Calculated properties

1. the reaction Mo(PhEt)2* + O* → Mo(cyclo[C(CHCH3)CHCHCHCHCH])(PhEt)* + OH* on Mo(111), PhEt: ethylbenzene: harmonic transition-state theory on r2SCAN+rVV10//rev-vdW-DF2 (remark: the same calculation in rev-vdW-DF2 missed its lab check on barriers; an adsorbate's ring lies on the surface, and has nearly left its metal) 200 °C forward rate constant per site at unit coverages, log10(k/s⁻¹) 6.5, 300 °C forward rate constant per site at unit coverages, log10(k/s⁻¹) 7.5, 400 °C forward rate constant per site at unit coverages, log10(k/s⁻¹) 8.1
2. hydroxylated α-cristobalite SiO2(101) with 4.9 single silanols per nm², reaction O-Sb(NMe2)2* + H → O-Sb(NMe2)(NMeCH2)* + H2 (hydrogen abstraction by a radical; following O-H* + Sb(NMe2)3 → O-Sb(NMe2)2* + HNMe2; the grafted Sb is bonded to one O of the surface), 1.63 nm² surface cell: transition-state theory on RPBE//r2SCAN+rVV10 (remark: not checked against measurements) base-10 logarithm of the per-site rate (s⁻¹, per free site) of barrier crossing from the gas at 1 Torr and 100 °C 5.7, base-10 logarithm of the per-site rate (s⁻¹, per free site) of barrier crossing from the gas at 1 Torr and 200 °C 5.5, base-10 logarithm of the per-site rate (s⁻¹, per free site) of barrier crossing from the gas at 1 Torr and 300 °C 5.5, base-10 logarithm of the per-site rate (s⁻¹, per free site) of barrier crossing from the gas at 1 Torr and 400 °C 5.4
3. O3 on the hfac-covered Ir(111) surface (1.9 hfac nm⁻²), 1.61 nm² cell, hfac: hexafluoroacetylacetonate: optB88-vdW//rev-vdW-DF2 (remark: the same calculation in rev-vdW-DF2 missed its lab check on clean surfaces; the layer rearranges into a higher form than its reference, and a lower one may exist; an adsorbed state may be short-lived; it may split as it lands) adsorption energy E_ads (negative = bound) -2.60 eV
4. V_Ga near the interface of Al2O3 with the As-terminated (001) face of In0.5Ga0.5As, 2.4 Å deep in In0.5Ga0.5As at the lower interface 2, As-terminated In0.5Ga0.5As(001)/Al2O3, 4 As neighbours: HSE06 hybrid DFT (remark: one site in one model; the defect moves or rebonds away from this site) net spin moment, q = +2 1 Bohr magnetons, shortest As-As distance across the vacancy in charge state +2 2.42 Å, maximum Hirshfeld spin moment on a single atom (As), charge state +2 0.47 Bohr magnetons
5. β-Si3N4, germanium–boron defect pair (Ge_Si–B_Si), charge 0, spin 1/2, about Cs symmetry, nucleus: N with 1 B at 1.69 Å, 1 Si at 1.81 Å and 1 Ge at 1.89 Å, with the most spin: r2SCAN on HSE06 geometries (remark: in a test radical the isotropic part was over 25% off the all-electron value) ¹⁴N Fermi contact hyperfine constant 50.6 MHz, ¹⁴N anisotropic hyperfine constant b (A∥ = a + 2b) 34.7 MHz
6. [Ti(C6H4O2)2(H2O)2] = [Ti(C6H4O2)2(OH)(H2O)]⁻ + H⁺ in aqueous solution, ligand, in any protonation state: catecholate: ωB97M-V/SMD//B3LYP-D4 with no outer waters and a literature proton hydration energy (remark: this method missed its lab check; the method's mean absolute error on like measurements is 4.1 log units) acid dissociation constant (pKa) at 25 °C -0.5, standard-state reaction Gibbs free energy (25 °C) -2.9 kJ/mol
7. HfZrO4 [Pc], tungsten–magnesium defect pair (W_Hf–Mg_Hf), polar orthorhombic phase, Hf and Zr in alternate (001) planes, charge -2, spin 1, about C1 symmetry, nucleus: Zr with 7 O at 2.07 to 2.31 Å, 3.4 Å from the atom with the most spin: DD-PBE0 on HSE06 geometries atomic spin population (Voronoi partitioning) 0.007 electrons
8. dissociation of gaseous Fe(C6H6)(C4H6) into Fe(C4H6) and C6H6, ligand: butadiene: B2GP-PLYP-D3(BJ)//ωB97X-D3(BJ) (remark: not checked against measurements; the double hybrid and the other functionals disagree) 0 K bond dissociation energy 3.38 eV
9. the gas-phase ion-pair formation e⁻ + InMe2(NC4H8) → InMe(NC4H8)⁺ + CH3⁻ + e⁻, ligand: pyrrolidino: CCSD(T)//ωB97X-D3(BJ) (remark: not checked against measurements) thermochemical threshold at 0 K 8.74 eV
10. gas-phase abstraction Mo(PhMe)2 + H → Mo(cyclo[C(CH2)CHCHCHCHCH])(PhMe) + H2: transition-state theory with Eckart tunneling on ωB97M-V//ωB97X-D3(BJ) (remark: not checked against measurements) log10 of the bimolecular rate constant in cm³/(molecule·s) at 100 °C (high-pressure limit) -14.7, log10 of the bimolecular rate constant in cm³/(molecule·s) at 200 °C (high-pressure limit) -13.9, log10 of the bimolecular rate constant in cm³/(molecule·s) at 300 °C (high-pressure limit) -13.3, log10 of the bimolecular rate constant in cm³/(molecule·s) at 400 °C (high-pressure limit) -12.9
11. reactant complex of the gas-phase abstraction Ru(Me-amd)2(CO)2 + CH3 → Ru(CH3NC(CH2)NCH3)(Me-amd)(CO)2 + CH4, doublet; Me-amd: N,N'-dimethylacetamidinate: PW6B95-D3(BJ)//ωB97X-D3(BJ) (remark: not checked against measurements) enthalpy at 298 K with respect to the infinitely separated reactants -5.2 kJ/mol
12. rutile TiO2 with 2 Al for Ti and 1 O vacancy in 8 formula units, lowest arrangement found, (101) film clamped to the lattice of RuO2, space group P1, the ideal rutile cell's axes: DFT-LDA (remark: not checked against measurements; the film keeps a shear from its dopants' order; undoped rutile TiO2 comes out much too soft; includes local shifts around the defects) ionic contribution to the polarization based on formal charges 10.8 μC/cm²
13. amorphous In-Ga oxide (In:Ga = 1:1), Ga atom (with a share of the trapped electrons; neighbours O at 1.88, 1.90 and 1.95 Å; nearest metal In at 2.70 Å; 4.09 Å from the defect) at interstitial H (charge -1; as a hydroxyl; nearest metals Ga at 2.3 Å, Ga at 2.5 Å, In at 2.6 Å, Ga at 2.6 Å and In at 2.9 Å): r2SCAN meta-GGA (remark: not checked against measurements; a learned potential made the glass; metals trap two of the electrons, and in HSE06 such forms are almost never as stable as charge +1; includes a lasting rearrangement of the glass; without the cell's charged background, about 0.2 eV higher per unit of positive charge; with the core hole its sign may differ) initial-state Ga 1s core-level binding energy shift relative to the Ga average in the defect-free film 0.28 eV, Ga 1s binding energy shift in the initial-state approximation, relative to the same atom without the defect 0.34 eV
14. Zr2Al2O7 glass, reaction Zr-O + H2 → Zr-H + H-O of one molecule with one Zr-O bond, site: 2.17 Å Zr–O bond (typical), attacked Zr CN 7 (O), leaving O with 1 Al and 2 Zr neighbours at 97° and 107° to the bond, transition state: r2SCAN+rVV10 (remark: a learned potential made the glass; other bonds change too; the attacked bond doesn't fully break) net atomic charge on the attacked Zr (Bader) 2.61 e, atoms-in-molecules (AIM) net charge of the leaving oxygen -1.41 e, Bader charge q of the attacking H from the incoming molecule -0.56 e, net Bader charge on the transferring H 0.56 e
15. amorphous multicomponent oxide with In, Ga and Zn cations in a mole ratio of 3:1:2, O atom (bonded to 2 Ga and 1 Zn; 2.68 Å from the defect) at an O vacancy with one H 2.8 Å away (charge -1; as H on metal; the missing O was bonded to 1 In, 1 Ga and 2 Zn; the metals nearest to the vacant site are Ga at 1.5 Å, In at 1.8 Å, Zn at 2.7 Å, Zn at 2.9 Å and Zn at 3.0 Å): r2SCAN meta-GGA (remark: such values missed their lab check; a learned potential made the glass; it may ionize in a larger cell; metals trap two of the electrons, and in HSE06 such forms are almost never as stable as charge +1) C_Q(¹⁷O) 3.44 MHz, EFG asymmetry parameter η 0.42
16. diamond cubic Si [Fd-3m], aluminum–vacancy pair (V_Si–Al_Si), charge-state-specific ground-state geometry: HSE06 hybrid DFT linear strain dependence of the formation energy under in-plane biaxial tension on (001), defect charge +1, Fermi level pinned at the valence band edge 60 meV/%, strain derivative of the defect formation energy for uniaxial stress along [110] (tensile strain positive), charge state +1, E_F at the VBM, minimum over defect orientations 10 meV/%, maximum strain derivative of the defect formation energy over orientations, uniaxial tension along [110], charge state +1, Fermi level at the VBM 46 meV/%